DFT-r2SCAN run on tetragonal Cu2AuTaSe4 [P-42m] finished: electron density-of-states effective mass = 0.601 m0, minimum directional electron effective mass = 0.642 m0, electron effective mass in the heaviest direction = 0.685 m0, energy of the next band above the CBM at the same k-point, relative to the CBM = 0.50 eV, hole density-of-states effective mass = 1.335 m0, smallest principal effective mass of holes = 0.504 m0
DD-RSH-CAM run on orthorhombic K2LiBP2 [Immm] finished: calculated DD-RSH-CAM direct–fundamental gap difference Eg,dir − Eg = 0.17 eV